First-principles data

| compound | system | theory | remark | harmonic ν(O-H) [cm^-1] | bond length d(O-H) [Å] | Bader charge of H [e] |
|---|---|---|---|---|---|---|
| amorphous indium tin oxide (In:Sn = 9:1 in atomic ratio) with interstitial hydrogen | q = +1, hydroxyl site: O coordinated by In (2.13 Å), In (2.27 Å), In (2.41 Å), next O 1.84 Å away from H | r2SCAN | a learned potential made the glass; this method's wavenumbers just missed their lab check | 3438 | 0.981 | 0.59 |